monoclinic Cs4LiNi5S8 (cesium lithium nickel sulfide) (Pm, monoclinic), closely spaced impurity pair / HSE06 hybrid DFT (remark: doubtful) / M_tot per cell 0.500 Bohr magnetons / largest single-site spin moment (m_max) 0.136 Bohr magnetons
SrAl4O7 (C2/c), Na substituting for Sr, 1 in 4 / N12 / M_tot per cell 1 Bohr magnetons / largest single-site spin moment (m_max) 0.467 Bohr magnetons
rhombohedral La3ScO6 (lanthanum scandium oxide) (R-3, rhombohedral), neutral Sc vacancy (site 2 of 2), simulation box of 40 atoms / r2SCAN+D3(BJ)-ATM / M_tot per cell 3 Bohr magnetons / largest single-site spin moment (m_max) 0.160 Bohr magnetons
monoclinic AgNCO (P21/m, monoclinic), substitutional Se impurity at the Ag site, on 1 of 8 sublattice sites / vdW-DF-cx / M_tot per cell 1 Bohr magnetons / largest single-site spin moment (m_max) 0.499 Bohr magnetons
Y7RuO12 (P1), close pair / DFT (PBEsol) / M_tot per cell 2 Bohr magnetons / largest single-site spin moment (m_max) 0.707 Bohr magnetons
ZnSeO3 (Pnma), Bi substituting for Zn, 1 in 8 / DFT (PBEsol) / M_tot per cell 1 Bohr magnetons / largest single-site spin moment (m_max) 0.136 Bohr magnetons
delafossite AlCuO2 (R-3m, rhombohedral), substitutional Pb impurity at the Cu site, 6.25% Pb-doped / DFT (PBEsol) / M_tot per cell 1 Bohr magnetons / largest single-site spin moment (m_max) 0.070 Bohr magnetons
trigonal Zn3S2Te (P3m1, trigonal), substitutional Sb impurity at the Te site, on 1 of 4 sublattice sites / WC (remark: doubtful: the moment doesn't fit the electron count, so bands are partly filled on this k-mesh) / M_tot per cell 0.556 Bohr magnetons / largest single-site spin moment (m_max) 0.220 Bohr magnetons